Relaxed structures from a DFT study of the aqueous equilibrium [La(H2O)9]³⁺ + Br⁻ ⇌ [LaBr(H2O)7]²⁺ + 2 H2O

They can include metastable forms and fragments. Learned potentials proposed many of the starting structures.

A dissolved species (1 Br, 14 H, 1 La and 7 O atoms, charge +2, singlet), relaxed in B3LYP-D4 in a continuum of water:
23
pbc="F F F"
La 0.195 0.062 -0.005
Br 1.926 2.241 1.409
O -0.189 -0.199 2.566
O -2.385 -0.133 0.462
O -0.769 2.397 -0.748
O -0.913 -0.445 -2.315
O 2.45 -1.124 0.598
O 1.885 0.939 -1.817
O -0.247 -2.543 0.011
H -1.726 2.507 -0.631
H 0.36 -3.085 0.539
H -2.98 0.152 -0.25
H 0.487 0.149 3.17
H 2.453 1.671 -1.522
H 2.384 -1.923 1.146
H -1.341 0.287 -2.786
H -1.531 -1.191 -2.377
H -1.137 -2.814 0.287
H -0.412 -1.082 2.901
H 1.476 1.249 -2.641
H -2.729 0.284 1.268
H -0.366 3.163 -0.307
H 3.107 -0.563 1.042

A dissolved species (1 Br, 12 H, 1 La and 6 O atoms, charge +2, singlet), relaxed in B3LYP-D4 in a continuum of water:
20
pbc="F F F"
La -0.293 -0.295 0.299
Br -0.942 -2.374 2.417
O 1.858 -0.358 1.769
O -0.179 2.053 1.374
O -2.804 0.28 0.717
O -1.562 -0.83 -1.903
O 1.063 -2.098 -0.997
O 1.28 1.115 -1.259
H -3.073 0.508 1.622
H 2.124 -1.158 2.249
H -2.391 -0.358 -2.084
H 0.882 -2.248 -1.939
H 1.987 0.649 -1.733
H 0.692 2.472 1.467
H 2.029 -2.126 -0.908
H -0.765 2.748 1.032
H -3.185 0.975 0.154
H -1.085 -0.855 -2.748
H 1.694 1.914 -0.895
H 2.672 -0.013 1.365

A dissolved species (1 Br, 14 H, 1 La and 7 O atoms, charge +2, singlet), relaxed in B3LYP-D4 in a continuum of water:
23
pbc="F F F"
La -0.089 -0.188 0.152
Br -1.528 -2.172 2.055
O 1.811 0.093 -1.638
O -0.261 2.243 -0.826
O 1.564 -2.204 0.501
O -0.965 1.201 2.21
O -2.626 0.268 -0.423
O -0.735 -1.726 -1.866
O 1.975 0.865 1.375
H 2.248 -0.723 -1.931
H 1.572 0.562 -2.453
H 0.559 2.763 -0.832
H -0.931 2.825 -0.436
H 1.217 -2.901 1.082
H 2.428 -1.966 0.875
H -1.269 2.103 2.019
H -1.678 0.79 2.724
H -2.817 0.305 -1.374
H -3.291 -0.338 -0.056
H -0.078 -2.369 -2.178
H -1.577 -2.208 -1.838
H 1.776 1.555 2.028
H 2.696 1.22 0.832

A dissolved species (1 Br, 18 H, 1 La and 9 O atoms, charge +2, singlet), relaxed in B3LYP-D4 in a continuum of water:
29
pbc="F F F"
La 0.045 -0.004 -0.061
Br 2.706 -1.837 -0.366
O -1.517 0.249 2.261
O 2.272 1.543 -0.182
O -0.324 2.467 0.959
O -0.282 -2.346 1.159
O 1.501 -0.083 2.192
O -1.449 1.571 -1.628
O -0.617 -1.984 -1.758
O -2.625 -0.524 -0.127
O 1.082 0.272 -2.538
H -1.165 -0.194 3.048
H -1.371 1.198 2.41
H 2.255 2.148 -0.94
H 3.048 0.976 -0.334
H -0.767 2.999 0.278
H 0.506 2.933 1.15
H -0.346 -2.262 2.124
H 0.51 -2.89 1.007
H 1.781 0.794 2.5
H 2.327 -0.553 1.982
H -1.151 1.705 -2.54
H -2.308 1.121 -1.694
H 0.136 -2.378 -2.227
H -1.036 -2.726 -1.294
H -2.791 -0.456 0.831
H -2.876 -1.428 -0.373
H 1.926 -0.206 -2.6
H 0.529 -0.107 -3.239

A dissolved species (1 Br, 12 H, 1 La and 6 O atoms, charge +2, singlet), relaxed in B3LYP-D4 in a continuum of water:
20
pbc="F F F"
La 0.196 0.241 0.301
Br 1.118 1.933 2.663
O -0.271 0.83 -2.21
O -1.768 -1.36 -0.35
O 1.376 -1.826 -0.739
O -0.362 -1.225 2.373
O -1.861 1.829 0.406
O 2.54 1.119 -0.418
H -0.44 -2.185 2.257
H -0.3 1.77 -2.448
H 0.957 -2.698 -0.654
H -2.133 2.256 1.235
H -2.48 -1.476 0.3
H 2.909 1.903 0.019
H -2.215 -1.184 -1.194
H -2.676 1.464 0.025
H 2.684 1.258 -1.369
H 0.105 -1.098 3.214
H 2.316 -1.966 -0.539
H 0.306 0.415 -2.871

A dissolved species (1 Br, 14 H, 1 La and 7 O atoms, charge +2, singlet), relaxed in B3LYP-D4 in a continuum of water:
23
pbc="F F F"
La -0.1 -0.095 0.001
Br -1.425 -2.127 1.949
O 1.455 -0.029 -2.096
O -0.33 2.393 -0.794
O 1.664 -2.008 0.404
O -0.919 1.247 2.117
O -2.602 0.291 -0.653
O -0.884 -2.081 -1.531
O 1.998 1.086 1.036
H 2.203 -0.648 -2.101
H 1.833 0.834 -2.33
H 0.241 3.047 -0.359
H -1.222 2.776 -0.771
H 1.358 -2.692 1.022
H 2.516 -1.708 0.759
H -1.543 0.773 2.692
H -1.325 2.113 1.949
H -3.091 -0.481 -0.981
H -3.185 0.703 0.004
H -0.19 -2.462 -2.093
H -1.288 -2.838 -1.075
H 2.867 0.695 0.854
H 1.969 1.213 1.998

A dissolved species with 12 outer waters (1 Br, 42 H, 1 La and 21 O atoms, charge +2, singlet), relaxed in B3LYP-D4 in a continuum of water:
65
pbc="F F F"
La 0.268 0.116 -0.143
Br 3.104 -1.768 0.543
O -2.778 0.52 2.408
O 1.915 2.186 -0.089
O -0.922 2.13 1.128
O -0.158 -2.124 1.322
O 1.26 0.376 2.34
O -0.432 1.567 -2.22
O -0.299 -1.991 -1.735
O -2.337 -0.189 -0.193
O 2.023 -0.204 -2.18
H -2.196 -0.064 2.945
H -2.164 1.229 2.112
H 1.797 2.747 -0.891
H 2.864 1.9 -0.103
H -1.425 2.829 0.633
H -0.276 2.614 1.682
H -0.439 -1.845 2.234
H 0.739 -2.49 1.428
H 1.446 1.32 2.554
H 2.115 -0.089 2.36
H 0.146 2.342 -2.399
H -1.37 1.863 -2.207
H 0.544 -2.409 -1.97
H -0.814 -2.71 -1.292
H -2.638 -0.049 0.742
H -2.81 -0.998 -0.522
H 2.536 -1.008 -1.986
H 1.468 -0.4 -2.974
O -3.707 -2.368 -1.034
H -3.779 -2.408 -2
H -3.033 -3.049 -0.796
O -3.102 1.895 -1.779
H -2.979 1.1 -1.201
H -3.82 1.688 -2.395
O -0.787 -0.968 3.656
H -0.668 -1.355 4.555
H -0.007 -0.4 3.473
O -2.34 3.995 -0.241
H -2.782 3.348 -0.84
H -3.05 4.365 0.305
O -0.597 -2.106 6.15
H -0.398 -1.473 6.858
H 0.09 -2.786 6.231
O -1.602 -3.861 -0.216
H -1.131 -3.388 0.508
H -1.22 -4.768 -0.274
O 1.376 3.087 2.383
H 1.828 3.82 2.824
H 1.738 3.019 1.466
O -0.556 -6.393 -0.496
H 0.397 -6.381 -0.679
H -0.646 -6.956 0.289
O 0.042 -0.412 -4.101
H -0.234 0.382 -3.588
H -0.35 -1.14 -3.584
O 3.775 1.773 -2.924
H 3.173 1.005 -2.767
H 4.236 1.583 -3.755
O 1.598 3.407 -2.529
H 1.669 4.355 -2.712
H 2.427 2.988 -2.86
O 4.489 1.279 -0.211
H 4.513 1.383 -1.185
H 4.271 0.337 -0.06

A dissolved species with 12 outer waters (1 Br, 42 H, 1 La and 21 O atoms, charge +2, singlet), relaxed in B3LYP-D4 in a continuum of water:
65
pbc="F F F"
La -0.198 0.139 -0.306
Br 2.713 -1.494 -0.845
O -2.393 -0.13 3.519
O 1.886 1.867 -0.671
O -0.813 2.427 0.96
O -0.212 -2.203 1.068
O 1.171 0.338 1.832
O -1.864 1.58 -1.702
O -1.442 -1.744 -1.72
O -2.522 -0.096 0.83
O 0.622 0.17 -2.874
H -1.605 -0.696 3.683
H -2.106 0.79 3.71
H 1.751 2.331 -1.537
H 2.692 1.335 -0.783
H -1.361 2.929 0.336
H -0.004 2.978 1.111
H -0.128 -2.076 2.048
H 0.522 -2.786 0.816
H 1.093 1.018 2.537
H 1.999 -0.145 2.035
H -1.884 1.639 -2.693
H -2.789 1.504 -1.422
H -0.759 -2.429 -1.954
H -2.083 -2.214 -1.144
H -2.48 -0.07 1.826
H -2.884 -0.983 0.637
H 1.44 -0.349 -2.943
H -0.025 -0.248 -3.494
O -1.534 2.496 3.634
H -1.438 2.566 2.655
H -2.08 3.248 3.908
O 1.955 -0.423 4.792
H 1.762 0.509 4.561
H 2.595 -0.708 4.113
O 0.482 -3.503 -2.439
H 1.272 -3.037 -2.102
H 0.506 -3.399 -3.415
O -2.808 -2.857 0.383
H -3.248 -3.699 0.57
H -1.908 -2.904 0.777
O 1.622 3.591 1.432
H 1.926 3.039 0.672
H 1.828 4.508 1.197
O -1.361 -0.997 -4.374
H -1.655 -1.332 -3.498
H -0.876 -1.745 -4.789
O -1.93 1.7 -4.412
H -1.712 0.759 -4.592
H -1.153 2.2 -4.708
O 1.206 2.223 3.87
H 0.24 2.397 3.947
H 1.508 2.844 3.175
O 1.189 2.843 -3.107
H 0.949 1.898 -3.251
H 1.893 3.031 -3.745
O 0.222 -3.128 -5.221
H 1.004 -2.893 -5.746
H -0.175 -3.882 -5.686
O -0.187 -1.804 3.772
H -0.335 -2.583 4.329
H 0.58 -1.323 4.178
O 3.527 -1.078 2.388
H 3.489 -1.437 1.478
H 4.308 -0.501 2.388

A dissolved species with 12 outer waters (1 Br, 38 H, 1 La and 19 O atoms, charge +2, singlet), relaxed in B3LYP-D4 in a continuum of water:
59
pbc="F F F"
La 0.904 0.385 -0.224
Br 1.971 2.637 1.954
O 1.228 -0.497 2.192
O -1.694 0.168 0.061
O -0.272 2.628 -0.972
O 0.717 -0.193 -2.76
O 3.153 -0.905 -0.565
O 2.67 1.848 -1.508
O 0.319 -2.209 -0.227
H -1.005 2.877 -0.361
H 1.154 -2.721 -0.128
H -2.142 -0.179 -0.753
H 1.709 0.096 2.791
H 2.472 2.815 -1.463
H 3.174 -1.807 -0.165
H 0.062 0.455 -3.121
H 0.292 -1.068 -2.899
H -0.247 -2.525 0.527
H 1.397 -1.423 2.492
H 2.697 1.623 -2.45
H -2.077 1.063 0.218
H 0.346 3.393 -1.023
H 3.962 -0.457 -0.278
O -2.723 -0.668 -2.306
H -3.639 -0.969 -2.397
H -2.151 -1.442 -2.53
O -1.038 -3.122 1.939
H -1.716 -3.823 1.793
H -1.504 -2.332 2.301
O -1.318 1.569 -3.338
H -1.044 2.047 -2.524
H -1.949 0.885 -3.027
O 1.487 -3.138 2.848
H 1.644 -3.449 3.751
H 0.529 -3.301 2.647
O -2.082 -0.667 2.634
H -2.05 -0.435 1.673
H -3.023 -0.662 2.866
O -0.772 -2.532 -2.667
H -0.72 -3.413 -3.065
H -0.402 -2.603 -1.75
O -2.321 2.738 0.795
H -3.162 3.215 0.855
H -1.997 2.592 1.722
O -1.19 2.013 3.149
H -0.249 2.111 2.897
H -1.384 1.053 3.083
O 2.736 -3.38 0.457
H 2.434 -3.448 1.395
H 3.095 -4.245 0.21
O -2.834 -5.144 1.434
H -3.522 -4.887 0.8
H -3.325 -5.456 2.211
O 1.821 4.373 -0.953
H 2.029 4.367 -0.001
H 2.061 5.267 -1.302
O 2.492 6.835 -1.935
H 1.771 7.261 -2.425
H 3.222 6.786 -2.574

A dissolved species with 12 outer waters (1 Br, 38 H, 1 La and 19 O atoms, charge +2, singlet), relaxed in B3LYP-D4 in a continuum of water:
59
pbc="F F F"
La 0.425 0.335 -0.072
Br 1.122 3.205 1.633
O -0.326 -0.256 2.347
O -2.112 -0.308 -0.004
O -0.877 2.372 -1.179
O -0.002 -0.723 -2.396
O 2.764 -0.032 1.136
O 2.051 1.501 -1.717
O 0.832 -2.242 0.094
H -1.492 2.777 -0.526
H 1.356 -2.477 0.891
H -2.652 -0.323 -0.829
H -1.087 0.217 2.713
H 3.001 1.326 -1.511
H 2.806 -0.96 1.467
H -0.497 -0.063 -2.937
H -0.57 -1.533 -2.424
H -0.046 -2.675 0.207
H 0.309 -0.397 3.091
H 1.943 2.473 -1.788
H -2.637 0.181 0.682
H -0.252 3.092 -1.426
H 2.981 0.51 1.929
O -3.462 1.152 1.818
H -3.335 0.95 2.757
H -3.026 2.024 1.671
O 1.577 -0.756 4.228
H 2.176 0.023 4.153
H 1.371 -0.859 5.169
O -1.774 -2.816 -2.487
H -1.819 -3.165 -1.571
H -1.658 -3.58 -3.098
O 2.45 -2.501 2.309
H 2.177 -2.047 3.141
H 3.156 -3.122 2.544
O 4.507 0.649 -0.879
H 4.015 0.356 -0.076
H 5.141 1.311 -0.563
O -3.423 -0.666 -2.406
H -2.964 -1.531 -2.553
H -4.373 -0.847 -2.462
O -1.689 1.178 -3.554
H -2.436 0.604 -3.277
H -1.5 1.715 -2.752
O 3.12 1.382 3.486
H 2.596 2.157 3.194
H 3.964 1.731 3.812
O -2.152 3.43 1.051
H -2.571 4.305 1.085
H -1.263 3.545 1.45
O 1.211 4.142 -1.56
H 1.366 4.331 -0.614
H 1.312 4.984 -2.03
O -1.789 -3.021 0.262
H -2.229 -3.479 0.993
H -2.038 -2.067 0.329
O -1.449 -4.842 -4.326
H -0.522 -4.939 -4.596
H -1.706 -5.728 -4.024
